First-principles data

At the r2SCAN+rVV10 level, a single Al atom adsorbed on Nb(110) (remark: this method missed its lab check on metal adatoms) shows an adsorption energy referenced to the isolated gas-phase atom (negative if bound) of -3.697 eV.